crystal  system  method  remark  result
O vacancy with added H near the amorphous Al$_{2}$O$_{3}$/amorphous In$_{3}$GaZn$_{2}$O$_{8}$ interface  within non-crystalline In$_{3}$GaZn$_{2}$O$_{8}$, 0.4 Å from interface no. 1  HISS  one site in one model; one charge is only metastable; the glass itself may hold the carrier; the passivant doesn't stay bonded at the defect; its depth differs with its charge; the same calculation in HSE06 missed its lab check  (+3/+1) charge transition level above the VBM of amorphous In$_{3}$GaZn$_{2}$O$_{8}$ 3.33 eV
W on In's site with added H near the interface of amorphous HfO2 on amorphous In3GaZn2O8  6.6 Å into the amorphous In3GaZn2O8 from interface 1  hybrid DFT (HSE06)  one site in one model; one charge is only metastable; the glass itself may hold the carrier; this method missed its lab check  (+4/+3) charge transition level above the VBM of amorphous In$_{3}$GaZn$_{2}$O$_{8}$ 2.39 eV